DFT results

ordered Hf$_{0.8}$Ti$_{0.2}$Rh (P4/mmm); DFT-r2SCAN; bare intraband plasma frequency ħω_p: 5.46 eV; unscreened plasma energy (minimum over polarisation directions): 3.92 eV; lowest plasmon energy: 12.19 eV; plasmonic quality factor −ε$_1$/ε$_2$ at 633 nm: 0.28; α$_s$ (opaque sample): 39 %; visible light transmittance of a 10 nm film: 47 %